Simulation summary

With ωB97M-V/SMD//B3LYP-D4, we obtain for the first transition state in the aqueous cleavage of the Ge-Si bond of Ge(SiH3)(OH)2-SiH3 (a cluster model of SiGe) by F⁻ with NH4⁺ (3 further explicit waters, etchant at 1 mol/L, its parts already together, associative path; at this point: Ge-F forms) a Ge-Si Wiberg bond order (bond to the leaving group) of 0.94, an intrinsic atomic orbital charge on the central Ge of 0.85 e, an intrinsic atomic orbital charge on the leaving Si of 0.41 e and a Ge-F Wiberg bond order (forming bond) of 0.05. With ωB97M-V/SMD//B3LYP-D4, we obtain for the first transition state in the aqueous oxidation of the Ge-Si bond of GeHF2-SiH3 (a cluster model of SiGe) by H2O2 (3 further explicit waters, etchant at 1 mol/L, multistep oxidation; at this point: Si-O forms and H transfer) a Ge-Si Wiberg bond order (bond to the leaving group) of 0.67, an intrinsic atomic orbital charge on the central Ge of 0.92 e and an intrinsic atomic orbital charge on the leaving Si of 0.68 e. Calculations on the first intermediate in the aqueous cleavage of the Ge-Si bond of Ge(SiH3)(OH)2-SiH3 (a cluster model of SiGe) by HF with H3O⁺ (3 further explicit waters, etchant at 1 mol/L, its parts already together, associative path; at this point: adduct) with ωB97M-V/SMD//B3LYP-D4 yield a Ge-Si Wiberg bond order (bond to the leaving group) of 0.94, an intrinsic atomic orbital charge on the central Ge of 0.89 e, an intrinsic atomic orbital charge on the leaving Si of 0.43 e and a Ge-F Wiberg bond order (new bond) of 0.52. Calculations on the second transition state in the aqueous oxidation of the Ge-Si bond of Ge(SiH3)(OH)2-SiH3 (a cluster model of SiGe) by H2O2 with NH3 (3 further explicit waters, etchant at 1 mol/L, its parts already together, multistep oxidation; at this point: Ge-Si breaks) with ωB97M-V/SMD//B3LYP-D4 yield a Ge-Si Wiberg bond order (bond to the leaving group) of 0.33, an intrinsic atomic orbital charge on the central Ge of 0.54 e and an intrinsic atomic orbital charge on the leaving Si of 0.86 e. With ωB97M-V/SMD//B3LYP-D4, we obtain for the second transition state in the aqueous oxidation of the Ge-Si bond of GeH(SiH3)(OH)-SiH3 (a cluster model of SiGe) by HO2⁻ (3 further explicit waters, etchant at 1 mol/L, multistep oxidation; at this point: Ge-O forms, Ge-Si breaks and O-O breaks) a Ge-Si Wiberg bond order (bond to the leaving group) of 0.38, an intrinsic atomic orbital charge on the central Ge of 0.27 e, an intrinsic atomic orbital charge on the leaving Si of 0.84 e and a Ge-O Wiberg bond order (forming bond) of 0.18. With ωB97M-V/SMD//B3LYP-D4, we obtain for the third transition state in the aqueous oxidation of the Ge-Si bond of Ge(SiH3)F2-SiH3 (a cluster model of SiGe) by peracetic acid (3 further explicit waters, etchant at 1 mol/L, multistep oxidation; at this point: Ge-O forms, O-O breaks and H transfer) a Ge-Si Wiberg bond order (bond to the leaving group) of 0.20, an intrinsic atomic orbital charge on the central Ge of 0.62 e, an intrinsic atomic orbital charge on the leaving Si of 0.91 e and a Ge-O Wiberg bond order (forming bond) of 0.08. With ωB97M-V/SMD//B3LYP-D4, we obtain for the first transition state encountered when aqueous F⁻ breaks the Ge-Si bond of Ge(SiH3)(OH)2-SiH3 (a cluster representing SiGe) (2 further explicit waters, etchant at 1 mol/L, associative path; at this point: Ge-F forms) a Ge-Si Wiberg bond order (bond to the leaving group) of 0.95, an intrinsic atomic orbital charge on the central Ge of 0.86 e, an intrinsic atomic orbital charge on the leaving Si of 0.43 e and a Ge-F Wiberg bond order (forming bond) of 0.14. Calculations on the first intermediate in the cleavage of the Ge–Si bond of the SiGe cluster model Ge(OH)3-SiH3 by HF2⁻ in water (3 further explicit waters, etchant at 1 mol/L, associative path; at this point: adduct) with ωB97M-V/SMD//B3LYP-D4 yield a Ge-Si Wiberg bond order (bond to the leaving group) of 0.91, an intrinsic atomic orbital charge on the central Ge of 1.33 e, an intrinsic atomic orbital charge on the leaving Si of 0.42 e and a Ge-F Wiberg bond order (new bond) of 0.39. With ωB97M-V/SMD//B3LYP-D4, we obtain for the first transition state for cleavage of the Ge–Si bond in the SiGe cluster model Ge(SiH3)(OH)2-SiH3 by OH⁻ in aqueous solution (3 further explicit waters, etchant at 1 mol/L, associative path; at this point: Ge-O forms and H transfer) a Ge-Si Wiberg bond order (bond to the leaving group) of 0.94, an intrinsic atomic orbital charge on the central Ge of 0.85 e, an intrinsic atomic orbital charge on the leaving Si of 0.42 e and a Ge-O Wiberg bond order (forming bond) of 0.13. With ωB97M-V/SMD//B3LYP-D4, we obtain for the second transition state in the aqueous cleavage of the Ge-Si bond of Ge(OSiH3)3-SiH3 (a cluster model of SiGe under its native oxide) by HF2⁻ (3 further explicit waters, etchant at 1 mol/L, associative path; at this point: Ge-F forms and H transfer) a Ge-Si Wiberg bond order (bond to the leaving group) of 0.89, an intrinsic atomic orbital charge on the central Ge of 1.33 e, an intrinsic atomic orbital charge on the leaving Si of 0.41 e and a Ge-F Wiberg bond order (forming bond) of 0.20. With ωB97M-V/SMD//B3LYP-D4, we obtain for the first transition state in the aqueous oxidation of the Ge-Si bond of GeH-Si at a corner of a ten-atom cage cut from silicon and capped with H, as on a (111) face, with Si elsewhere (a cluster model of SiGe) by HO2⁻ (3 further explicit waters, etchant at 1 mol/L, multistep oxidation; at this point: Si-O forms) a Ge-Si Wiberg bond order (bond to the leaving group) of 0.93, an intrinsic atomic orbital charge on the central Ge of -0.13 e and an intrinsic atomic orbital charge on the leaving Si of 0.33 e. With ωB97M-V/SMD//B3LYP-D4, we obtain for the intermediate in the aqueous oxidation of the Ge-Si bond of Ge(SiH3)2F-SiH3 (a cluster model of SiGe) by H2O2 (3 further explicit waters, etchant at 1 mol/L, multistep oxidation; at this point: with the bond whole) a Ge-Si Wiberg bond order (bond to the leaving group) of 0.86, an intrinsic atomic orbital charge on the central Ge of 0.28 e and an intrinsic atomic orbital charge on the leaving Si of 0.60 e. With ωB97M-V/SMD//B3LYP-D4, we obtain for the transition state in the aqueous cleavage of the Ge-Si bond of GeH(SiH3)(OH)-SiH3 (a cluster model of SiGe) by water (3 further explicit waters, in pure water, direct path with no adduct; at this point: Ge-O forms, Ge-Si breaks and H transfer) a Ge-Si Wiberg bond order (bond to the leaving group) of 0.21, an intrinsic atomic orbital charge on the central Ge of 0.92 e, an intrinsic atomic orbital charge on the leaving Si of -0.23 e and a Ge-O Wiberg bond order (forming bond) of 0.54. With ωB97M-V/SMD//B3LYP-D4, we obtain for the third transition state in the aqueous cleavage of the Ge-Si bond of GeF3-SiH3 (a cluster model of SiGe) by F⁻ (3 further explicit waters, etchant at 1 mol/L, associative path; at this point: Ge-Si breaks and 2 H transfers) a Ge-Si Wiberg bond order (bond to the leaving group) of 0.17, an intrinsic atomic orbital charge on the central Ge of 1.83 e and an intrinsic atomic orbital charge on the leaving Si of -0.02 e. Calculations on the first transition state in the aqueous cleavage of the Ge-Si bond of Ge(OSiH3)(SiH3)2-SiH3 (a cluster model of SiGe under its native oxide) by HF2⁻ (3 further explicit waters, etchant at 1 mol/L, associative path; at this point: Ge-F forms and 2 H transfers) with ωB97M-V/SMD//B3LYP-D4 yield a Ge-Si Wiberg bond order (bond to the leaving group) of 0.96, an intrinsic atomic orbital charge on the central Ge of 0.30 e, an intrinsic atomic orbital charge on the leaving Si of 0.45 e and a Ge-F Wiberg bond order (forming bond) of 0.10. With ωB97M-V/SMD//B3LYP-D4, we obtain for the first transition state in the aqueous oxidation of the Ge-Si bond of Ge(SiH3)(OH)2-SiH3 (a cluster model of SiGe) by HO2⁻ (1 further explicit water, etchant at 1 mol/L, multistep oxidation; at this point: Si-O forms) a Ge-Si Wiberg bond order (bond to the leaving group) of 0.93, an intrinsic atomic orbital charge on the central Ge of 0.83 e and an intrinsic atomic orbital charge on the leaving Si of 0.47 e. With ωB97M-V/SMD//B3LYP-D4, we obtain for the first intermediate in the aqueous oxidation of the Ge-Si bond of Ge(SiH3)2(OH)-SiH3 (a cluster model of SiGe) by H2O2 (3 further explicit waters, etchant at 1 mol/L, multistep oxidation; at this point: with the bond whole) a Ge-Si Wiberg bond order (bond to the leaving group) of 0.35, an intrinsic atomic orbital charge on the central Ge of 0.03 e and an intrinsic atomic orbital charge on the leaving Si of 0.86 e. With ωB97M-V/SMD//B3LYP-D4, we obtain for the second transition state in the aqueous oxidation of the Ge-Si bond of Ge(SiH3)(OH)2-SiH3 (a cluster model of SiGe) by HO2⁻ (4 further explicit waters, etchant at 1 mol/L, multistep oxidation; at this point: Ge-O forms, Ge-Si breaks, O-O breaks and H transfer) a Ge-Si Wiberg bond order (bond to the leaving group) of 0.41, an intrinsic atomic orbital charge on the central Ge of 0.64 e, an intrinsic atomic orbital charge on the leaving Si of 0.82 e and a Ge-O Wiberg bond order (forming bond) of 0.17. Calculations on the transition state in the aqueous oxidation of the Ge-Si bond of GeH(GeH3)2-SiH3 (a cluster model of SiGe) by peracetic acid (3 further explicit waters, etchant at 1 mol/L, one-step oxidation; at this point: Ge-O forms, Si-O forms, Ge-Si breaks, O-O breaks and 4 H transfers) with ωB97M-V/SMD//B3LYP-D4 yield a Ge-Si Wiberg bond order (bond to the leaving group) of 0.74, an intrinsic atomic orbital charge on the central Ge of -0.06 e, an intrinsic atomic orbital charge on the leaving Si of 0.67 e and a Ge-O Wiberg bond order (forming bond) of 0.14. With ωB97M-V/SMD//B3LYP-D4, we obtain for the second transition state in the aqueous oxidation of the Ge-Si bond of Ge(SiH3)(OH)2-SiH3 (a cluster model of SiGe) by HOCl (3 further explicit waters, etchant at 1 mol/L, multistep oxidation; at this point: H transfer) a Ge-Si Wiberg bond order (bond to the leaving group) of 0.53, an intrinsic atomic orbital charge on the central Ge of 0.59 e and an intrinsic atomic orbital charge on the leaving Si of 0.78 e. Calculations on the transition state in the aqueous cleavage of the Ge-Si bond of Ge(SiH3)(OH)2-SiH3 (a cluster model of SiGe) by water (helped by HF) (3 further explicit waters, etchant at 1 mol/L, direct path with no adduct; at this point: Ge-O forms, Ge-Si breaks and H transfer) with ωB97M-V/SMD//B3LYP-D4 yield a Ge-Si Wiberg bond order (bond to the leaving group) of 0.10, an intrinsic atomic orbital charge on the central Ge of 1.29 e, an intrinsic atomic orbital charge on the leaving Si of -0.28 e and a Ge-O Wiberg bond order (forming bond) of 0.67. With ωB97M-V/SMD//B3LYP-D4, we obtain for the transition state in the aqueous oxidation of the Ge-Si bond of GeH2(SiH3)-SiH3 (a cluster model of SiGe) by peracetic acid (3 further explicit waters, etchant at 1 mol/L, one-step oxidation; at this point: Ge-O forms, Si-O forms, Ge-Si breaks, O-O breaks and 2 H transfers) a Ge-Si Wiberg bond order (bond to the leaving group) of 0.74, an intrinsic atomic orbital charge on the central Ge of 0.01 e, an intrinsic atomic orbital charge on the leaving Si of 0.66 e and a Ge-O Wiberg bond order (forming bond) of 0.14. With ωB97M-V/SMD//B3LYP-D4, we obtain for the second transition state in the aqueous cleavage of the Ge-Si bond of Ge(SiH3)(OH)2-SiH3 (a cluster model of SiGe) by HF2⁻ (3 further explicit waters, etchant at 1 mol/L, associative path; at this point: Ge-Si breaks) a Ge-Si Wiberg bond order (bond to the leaving group) of 0.12, an intrinsic atomic orbital charge on the central Ge of 1.32 e and an intrinsic atomic orbital charge on the leaving Si of -0.28 e. With ωB97M-V/SMD//B3LYP-D4, we obtain for the first transition state in the aqueous oxidation of the Ge-Si bond of GeH2(OH)-SiH3 (a cluster model of SiGe) by H2O2 (3 further explicit waters, etchant at 1 mol/L, multistep oxidation; at this point: Si-O forms and 2 H transfers) a Ge-Si Wiberg bond order (bond to the leaving group) of 0.93, an intrinsic atomic orbital charge on the central Ge of 0.59 e and an intrinsic atomic orbital charge on the leaving Si of 0.51 e.